Calculated properties

According to r2SCAN+rVV10, the etch step (*Si)2(*SiH)Si(OH) + HF(g) + H2O(g) → (*Si)(*SiH)SiF(OH) + *SiH + H2O(g) (HF breaking the Si-Si back bond, with H2O as the proton's relay) on Si(100)-(2×1), with one OH and one H on each dimer, and every OH on the same side of the row (1.18 nm² cell) has an interatomic Si-F distance in the activated complex (bond made by the reaction) of 1.69 angstrom, an interatomic O-H distance in the activated complex (bond made by the reaction) of 1.02 angstrom, an interatomic Si-H distance in the activated complex (bond made by the reaction) of 2.20 angstrom, a fluorine-hydrogen distance in the transition-state geometry, for the bond that breaks of 1.46 angstrom, an oxygen-hydrogen distance in the transition-state geometry, for the bond that breaks of 1.02 angstrom and a Si-Si distance at the transition state, a bond that the reaction breaks of 3.13 angstrom. At the r2SCAN+rVV10 level, the etch step (*O)SiF3 + CH3F(g) → *OCH3 + SiF4(g) (CH3F breaking the last Si-O back bond; once the site has reacted with 2 HF) on α-cristobalite SiO2(101) with 4.9 F atoms per nm² (1.63 nm² slab cell) shows an interatomic Si-F distance in the activated complex (bond made by the reaction) of 1.65 angstrom, an interatomic O-C distance in the activated complex (bond made by the reaction) of 2.36 angstrom, a fluorine-carbon distance in the transition-state geometry, for the bond that breaks of 2.13 angstrom, a silicon-oxygen distance in the transition-state geometry, for the bond that breaks of 1.82 angstrom and a lower bound on the imaginary frequency of the first-order saddle point of 398 cm^-1.